gaseous Ru(acac)2(CO), name: bis(acetylacetonato)(carbonyl)ruthenium | binary-encounter-Bethe (BEB) theory on G0W0 levels//ωB97X-D3(BJ) (remark: not checked against measurements) | total electron-impact ionization cross section at 8 eV 0.0821 Å² | total electron-impact ionization cross section at 10 eV 1.12 Å² | total electron-impact ionization cross section at 12 eV 2.87 Å² | total electron-impact ionization cross section at 15 eV 6.45 Å² | total electron-impact ionization cross section at 20 eV 15.1 Å² | total electron-impact ionization cross section at 30 eV 27.9 Å²
gaseous MoMe(CO)3, name: tricarbonyl(methyl)molybdenum | binary-encounter-Bethe (BEB) theory on G0W0 levels//ωB97X-D3(BJ) (remark: not checked against measurements) | total electron-impact ionization cross section at 8 eV 0.0183 Å² | total electron-impact ionization cross section at 10 eV 0.756 Å² | total electron-impact ionization cross section at 12 eV 1.74 Å² | total electron-impact ionization cross section at 15 eV 3.17 Å² | total electron-impact ionization cross section at 20 eV 6.90 Å² | total electron-impact ionization cross section at 30 eV 12.5 Å²
gaseous Co(CO)2(NO)(CNMe), name: dicarbonyl(methyl isocyanide)(nitrosyl)cobalt | binary-encounter-Bethe (BEB) theory on G0W0 levels//ωB97X-D3(BJ) (remark: not checked against measurements; spin-contaminated) | total electron-impact ionization cross section at 8 eV 0.0602 Å² | total electron-impact ionization cross section at 10 eV 0.661 Å² | total electron-impact ionization cross section at 12 eV 1.35 Å² | total electron-impact ionization cross section at 15 eV 2.53 Å² | total electron-impact ionization cross section at 20 eV 5.96 Å² | total electron-impact ionization cross section at 30 eV 11.9 Å²
gaseous Al(nPr)Cl, name: chloro(propyl)aluminium | binary-encounter-Bethe (BEB) theory on G0W0 levels//ωB97X-D3(BJ) (remark: not checked against measurements) | total electron-impact ionization cross section at 8 eV 0.0162 Å² | total electron-impact ionization cross section at 10 eV 0.354 Å² | total electron-impact ionization cross section at 12 eV 0.867 Å² | total electron-impact ionization cross section at 15 eV 2.90 Å² | total electron-impact ionization cross section at 20 eV 6.73 Å² | total electron-impact ionization cross section at 30 eV 11.8 Å²
gaseous CuCp(NMe3), name: (cyclopentadienyl)(trimethylamine)copper | binary-encounter-Bethe (BEB) theory on G0W0 levels//ωB97X-D3(BJ) (remark: not checked against measurements) | total electron-impact ionization cross section at 8 eV 0.405 Å² | total electron-impact ionization cross section at 10 eV 1.31 Å² | total electron-impact ionization cross section at 12 eV 2.32 Å² | total electron-impact ionization cross section at 15 eV 4.90 Å² | total electron-impact ionization cross section at 20 eV 10.4 Å² | total electron-impact ionization cross section at 30 eV 18.8 Å²
gaseous W(CO)2(NH3), name: amminedicarbonyltungsten | binary-encounter-Bethe (BEB) theory on G0W0 levels//ωB97X-D3(BJ) (remark: not checked against measurements) | total electron-impact ionization cross section at 8 eV 0.898 Å² | total electron-impact ionization cross section at 10 eV 2.50 Å² | total electron-impact ionization cross section at 12 eV 3.86 Å² | total electron-impact ionization cross section at 15 eV 5.87 Å² | total electron-impact ionization cross section at 20 eV 9.34 Å² | total electron-impact ionization cross section at 30 eV 14.0 Å²
gaseous Sn(NMe2)3, name: tris(dimethylamido)tin | binary-encounter-Bethe (BEB) theory on G0W0 levels//ωB97X-D3(BJ) (remark: not checked against measurements) | total electron-impact ionization cross section at 8 eV 0.195 Å² | total electron-impact ionization cross section at 10 eV 1.35 Å² | total electron-impact ionization cross section at 12 eV 2.83 Å² | total electron-impact ionization cross section at 15 eV 5.91 Å² | total electron-impact ionization cross section at 20 eV 12.8 Å² | total electron-impact ionization cross section at 30 eV 22.5 Å²
gaseous Rh(iPr-amd)(CO)2, name: dicarbonyl(N,N'-diisopropylacetamidinato)rhodium | binary-encounter-Bethe (BEB) theory on G0W0 levels//ωB97X-D3(BJ) (remark: not checked against measurements) | total electron-impact ionization cross section at 8 eV 0.101 Å² | total electron-impact ionization cross section at 10 eV 0.995 Å² | total electron-impact ionization cross section at 12 eV 2.52 Å² | total electron-impact ionization cross section at 15 eV 6.12 Å² | total electron-impact ionization cross section at 20 eV 14.5 Å² | total electron-impact ionization cross section at 30 eV 26.9 Å²